BaCm(CO3)2F [R-3m, No. 166] / r²SCAN shifted to the HSE06 gap / no(589 nm) 1.79 / index of refraction for c-polarized light (589 nm) 1.65
Sr2LuRuO6 double perovskite / r²SCAN shifted to the HSE06 gap / calculated onset–gap separation (E_onset − E_gap) 0.54 eV / direct absorption onset at α = 10 μm⁻¹ 3.03 eV / coefficient of direct absorption for 589 nm light 0.00 per μm / maximum theoretical PV efficiency for a 0.5-micrometer-thick absorber (direct absorption only) 6.3 %
Ag6SbO6 [P-31c, No. 163] / r2SCAN meta-GGA / absolute value of the nuclear quadrupole coupling constant of oxygen 3.95 MHz / position of the highest-frequency peak in the oxygen NQR spectrum 1.13 MHz
Ba2TbWO6 [C2/m] / HSE06 hybrid DFT (remark: 4f levels left out) / calculated electronic band gap 0.88 eV
Cu7Au [Fm-3m, No. 225] / r2SCAN meta-GGA / volume 12.3 Å³ per atom
Sc4Pd2AgAu [R-3m, No. 166] / r2SCAN meta-GGA / real part of the relative permittivity at 633 nm -4.5 / imaginary part of the relative permittivity at 633 nm 5.4
Hf2TiRh [P4/mmm, No. 123] / r2SCAN meta-GGA / volume-normalized absorption cross section of a small nanosphere in water (400–700 nm) 19 μm²/μm³ / volume-normalized absorption cross section of a small nanosphere in water (700–1350 nm) 4.0 μm²/μm³
La3Zn4Ga4 [Immm, No. 71] / r2SCAN meta-GGA / shear modulus of elasticity 43.2 GPa / E-modulus 108 GPa / Poisson's ratio ν 0.25 / crystal density 6.61 g/cm^3 / bulk modulus −V(∂P/∂V) 71.9 GPa / A^U 0.17
TiNb4Mo3 [Pmmm] / r2SCAN meta-GGA / Ti 3d partial density of states at the Fermi level per eV per Ti atom 1.69 / Nb 4d partial density of states at the Fermi level per eV per Nb atom 0.75 / Mo 4d partial density of states at the Fermi level per eV per Mo atom 0.60
La3RhIn3Pb2 [P-62m, No. 189] / r2SCAN meta-GGA / volume-normalized absorption cross section of a small nanosphere in water (400–700 nm) 12 μm²/μm³ / volume-normalized absorption cross section of a small nanosphere in water (700–1350 nm) 4.1 μm²/μm³
Li2La2Rh4B [I4/mmm] / r2SCAN meta-GGA / mean Bader effective charge QB of Li 0.84 e / mean Bader effective charge QB of La 1.30 e / mean Bader effective charge QB of Rh -1.04 e / mean Bader effective charge QB of B -0.12 e
PaNiRh2 [P4/mmm, No. 123] / r2SCAN meta-GGA / net spin moment 0.08 μ_B/atom
ordered RbI0.75Cl0.25 [Cmmm, No. 65] / r²SCAN+rVV10 shifted to the HSE06 gap / direct absorption onset at α = 1 μm⁻¹ 4.92 eV / calculated onset–gap separation (E_onset − E_gap) 0.11 eV / direct absorption onset at α = 10 μm⁻¹ 5.90 eV / coefficient of direct absorption for 589 nm light 0.00 per μm / maximum theoretical PV efficiency for a 0.5-micrometer-thick absorber (direct absorption only) 0.0 %
La2YCu9 [R-3m, No. 166] / r2SCAN meta-GGA / per-atom electron population of the occupied Cu(3d) states 9.7 / centroid of the occupied Cu 3d PDOS (EF = 0) -3.22 eV
MgTi2Pd8 [C2/m, No. 12] / r2SCAN meta-GGA / mean Bader effective charge QB of Mg 1.61 e / mean Bader effective charge QB of Ti 1.56 e / mean Bader effective charge QB of Pd -0.59 e
Na2MgB4N4H20 [I41/a, No. 88] / r2SCAN meta-GGA / principal component of the electric field gradient at the sodium site -1.17 ×10²¹ V/m² / EFG asymmetry (Na) 0.72 / absolute value of the nuclear quadrupole coupling constant of sodium 2.95 MHz / position of the highest-frequency peak in the sodium NQR spectrum 1.59 MHz / principal component of the electric field gradient at the magnesium site 0.42 ×10²¹ V/m² / EFG asymmetry (Mg) 0.00
Ba3Ca [Fm-3m] / r2SCAN meta-GGA / avg. Bader vol. (Ba) 52.6 Å³ / avg. Bader vol. (Ca) 78.0 Å³
BaCaAu2In [I-4m2, No. 119] / r2SCAN meta-GGA / per-atom electron population of the occupied In(5p) states 2.8 / centroid of the occupied In 5p PDOS (EF = 0) -2.10 eV
N2O [Pnma] / r²SCAN+rVV10 / effective mass of electrons 2.10 m₀
AmO2F2 [R-3m, No. 166] / r²SCAN+rVV10 / calculated electronic band gap 1.95 eV
MnZr4(PO4)6 [R-3] / r²SCAN+U / bulk modulus 100 GPa
Fe4Ir2InSi [P-4m2] / r2SCAN meta-GGA / average imaginary part of the interband relative permittivity (800–2500 nm) 32
Cs2Rb5O2Cl3 [I4/mmm, No. 139] / r²SCAN with spin–orbit coupling / energy separation of the spin-split valence bands 0.00 meV / spin-splitting parameter α of the valence band 0.00 eV Å / conduction-electron spin splitting 0.00 meV / spin-splitting coefficient αCB 0.00 eV Å
ZrI4 [C2/c] / r²SCAN+rVV10 shifted to the HSE06 gap / static index of refraction (electronic only) 2.36 / electronic dielectric constant 5.57 / real refractive index (589 nm) 2.63 / static electronic birefringence 0.071 / Δn(589 nm) 0.102 / direct absorption onset at α = 1 μm⁻¹ 2.69 eV
CaPb2TeO6 [P21/c, No. 14] / r²SCAN shifted to the HSE06 gap with spin–orbit coupling / direct absorption onset at α = 1 μm⁻¹ 4.03 eV / calculated onset–gap separation (E_onset − E_gap) 0.00 eV / direct absorption onset at α = 10 μm⁻¹ 4.22 eV / coefficient of direct absorption for 589 nm light 0.00 per μm / maximum theoretical PV efficiency for a 0.5-micrometer-thick absorber (direct absorption only) 0.0 %
YHfRu2 [Fm-3m, No. 225] / r2SCAN meta-GGA / volume-normalized absorption cross section of a small nanosphere in water (400–700 nm) 14 μm²/μm³ / volume-normalized absorption cross section of a small nanosphere in water (700–1350 nm) 7.2 μm²/μm³
(H3O)Br·2H2O [P1, No. 1] / r²SCAN with spin–orbit coupling / energy separation of the spin-split valence bands 6 meV / conduction-electron spin splitting 0.00 meV
SrMg3GeN4 [Cm, No. 8] / r2SCAN meta-GGA / absolute value of the nuclear quadrupole coupling constant of germanium 43.3 MHz / position of the highest-frequency peak in the germanium NQR spectrum 7.20 MHz
Fe2TiIn [P4/mmm] / r2SCAN meta-GGA / maximum ρλ over the transport axes 12.5 ×10⁻¹⁶ Ω m² / spin polarization of the current 55 %
La2YMgCo [P4/mmm] / r2SCAN meta-GGA / principal component of the electric field gradient at the lanthanum site 17.0 ×10²¹ V/m² / EFG asymmetry (La) 0.75 / absolute value of the nuclear quadrupole coupling constant of lanthanum 84.9 MHz / position of the highest-frequency peak in the lanthanum NQR spectrum 17.1 MHz / principal component of the electric field gradient at the yttrium site -13.1 ×10²¹ V/m² / EFG asymmetry (Y) 0.00
Tl2Ni(SO4)2·6H2O [P21/c] / r²SCAN+U shifted to the HSE06 gap / direct absorption onset at α = 1 μm⁻¹ 5.99 eV / calculated onset–gap separation (E_onset − E_gap) 0.10 eV / direct absorption onset at α = 10 μm⁻¹ 6.73 eV / coefficient of direct absorption for 589 nm light 0.00 per μm / maximum theoretical PV efficiency for a 0.5-micrometer-thick absorber (direct absorption only) 0.0 %
MnAgAu2 [I-4m2, No. 119] / r2SCAN meta-GGA / maximum ρλ over the transport axes 17.2 ×10⁻¹⁶ Ω m²